Simulation summary

LDA run on Cs₂LiCoC₆N₆ in #225, neutral C interstitial, 32-site supercell, all Δμ = 0 relative to the elemental phases (remark: doubtful: it includes the strain energy of another functional's geometry) finished: formation energy = 7.62 eV
SOGGA run on B2 NiMn in Pm-3m, Fe substituting for Mn, 1 in 16 finished: density of states N(E) averaged over approximately EF ± 0.4 eV = 0.813 states/eV per atom, spin polarization ratio near the Fermi energy = -51.18 %, net spin magnetization integrated over the cell = 69.41 μB, maximum local spin moment = 3.526 μB
LDA run on ordered ZnS₀.₁₂₅Te₀.₈₇₅ in #160, neutral Zn vacancy (site 8 of 8), 48-atom host supercell finished: calculated maximum gap around the Fermi energy = 0.525 eV, calculated energy separation between the highest filled and lowest empty states = 0.000 eV
HSE06 run on Y₄SnC₂Bi in #187 finished: density of states N(E) averaged over approximately EF ± 0.4 eV = 0.256 states/eV per atom
LDA run on YIr₂O₆ (112̄0) surface in #162, d_slab = 7.8 Å (remark: not the ground state) finished: density of states N(E) averaged over approximately EF ± 0.2 eV = 0.524 states/eV per atom
vdW-DF2 run on Zr₃Mn₃Ge₂Si, slab model of the (101̄0) surface, roughly 11 angstroms thick, using the ordered phase's crystallographic axes, outermost germanium atoms replaced by lead finished: electron work function = 3.69 eV
rVV10 run on Sn₄PtS₉Se in #8, Sn-site Pb (site 4 of 4), 25% Pb doping finished: calculated energy separation between the highest filled and lowest empty states = 0.018 eV
r2SCAN run on Mg₃S₂Se in #71, S-site As, sublattice concentration 1/18 finished: net spin magnetization integrated over the cell = 1 μB, maximum local spin moment = 0.384 μB
SevenNet-0 (machine-learned potential) run on HfPt2O6 in P-31m finished: Voigt–Reuss–Hill shear modulus = 62.56 GPa, polycrystalline Young's modulus (Hill) = 169.7 GPa, stiffness matrix element C11 = 320.7 GPa, stiffness matrix element C12 = 208.1 GPa, stiffness matrix element C13 = 164.4 GPa, stiffness matrix element C33 = 185.6 GPa
PBEsol run on Rb₂ZnAsH in #11 finished: calculated maximum gap around the Fermi energy = 1.547 eV, calculated energy separation between the highest filled and lowest empty states = 1.547 eV
r2SCAN run on YSc₄AlN₆ in #10, neutral Sc vacancy (site 2 of 2), 24-atom host supercell finished: mean outward displacement of first-shell atoms from the defect site = 0.201 Å, largest host-atom relaxation distance = 0.387 Å
PBEsol run on BaSr3Zn2 in C2/m, (110) surface, 8.6 Å film finished: electron work function = 2.60 eV